Simulation summary

LDA predicts that monoclinic Ge₄SeTe₂S [Cm] has a calculated bandgap of 0.26 eV.
r²SCAN gives the (101) surface of Hf4FeSi [P4/mcc] (4.1 Å film) a calculated bandgap of 0.00 eV.
HISS+SOC predicts that tetragonal RbF₂ [I4/mmm] has a calculated bandgap of 0.00 eV.
PBEsol gives cubic FeYF₆ [Fm-3m] a calculated bandgap of 1.52 eV.
PBEsol predicts that an orthorhombic Co₃Si(001) slab [Cmcm] (3.6 Å film) has a calculated bandgap of 0.00 eV. Experiment gives bulk Co3Si (phase not stated) a band gap of 0 eV (metallic, no gap).
PBEsol predicts that orthorhombic Cu₂Au₂Ni₃CoN₂ [Fmmm] has a calculated bandgap of 0.00 eV.
HISS+SOC gives monoclinic W₂Re₃Ta₂ [Cm] a calculated bandgap of 0.00 eV.
HSE06 predicts that a hexagonal Cu₂Au₇(10-10) slab [P-62m] (6.7 Å film) has a calculated bandgap of 0.00 eV.
HSE06 predicts that the (11-20) surface of Sc4InGeC2 [P-6m2] (8.2 Å film) has a calculated bandgap of 0.00 eV.
HSE06 gives monoclinic Cd₃SSeTe [Cc] a calculated bandgap of 1.53 eV.
r²SCAN gives a tetragonal Ga₂Rh₂Sr(100) slab [P4/nmm] (6.5 Å film) a calculated bandgap of 0.00 eV.
PBEsol gives the (100) surface of SrAuZn2Sn [I4mm] (8.9 Å film) a calculated bandgap of 0.00 eV.
PBEsol predicts that the (001) surface of ZnGeO3 [Pnma] (10.0 Å film) has a calculated bandgap of 1.37 eV.
rev-vdW-DF2 predicts that a sheet of RaGa2Br6 [R3] (1 layer) has a calculated bandgap of 3.29 eV.
PBEsol+DMFT predicts that a cubic MoTa₃(110) slab [Fm-3m] (4.6 Å film) has a calculated bandgap of 0.00 eV.
BLYP predicts that a tetragonal InCuTiMg(110) slab [P4mm] (10.7 Å film) has a calculated bandgap of 0.00 eV.
PBEsol gives monoclinic HgCd₂Mg₂SeTe₄ [C2] a calculated bandgap of 0.94 eV.
PBEsol predicts that a (110) surface slab of BiPdGd (about 12 Å thick) has a calculated bandgap of 0.00 eV.
HSE06 predicts that orthorhombic AuBa₃ [Cmcm] has a calculated bandgap of 0.00 eV.
HSE06 gives monoclinic Ag₂Ca₃F₈ [P2/m] a calculated bandgap of 4.34 eV.
HISS gives orthorhombic AlAg₅ [Cmmm] a calculated bandgap of 0.00 eV.
HSE06 predicts that tetragonal IrTaHf₂ [P4/mmm] has a calculated bandgap of 0.00 eV.
HISS predicts that the (100) surface of BaMg2AgZn [I4mm] (6.8 Å film) has a calculated bandgap of 0.00 eV.
HSE06 predicts that the (110) surface of RbTlS [C2/m] (4.2 Å film) has a calculated bandgap of 2.45 eV.